Calculated properties

Compound  Space group  System  Theory  Remark  Calculated VBM–CBM gap [eV]  observed
Ge1 Se2  No. 122  lattice parameters set to GeS₂ values  r²SCAN0  -  2.49  unstrained Ge1 Se2 (amorphous): optical gap = 2.24 eV (298 K, approximate)
Cd3Se2Te  P3m1  -  GGA-PBEsol  doubtful: the gap is so narrow that the bands may be crossed or inverted  0.07  -
B1 La2 Ni1 Zn1  No. 123  -  HSE  -  0.00  -
Al3 Ga1 In2 P6  No. 156  -  MS2  -  1.60  -
Hf1 N4 Nb1 Ti2  No. 25  -  HSE12+SOC  -  0.00  -
Hf1 Y2 Zn3  No. 12  -  LDA  -  0.00  -
Cl2 Mn1 O2 Sr2  No. 139  -  rVV10  -  0.00  -
C3 Ge2  No. 12  lattice parameters set to Si₂C₃ values  evGW0@r²SCAN  -  1.04  -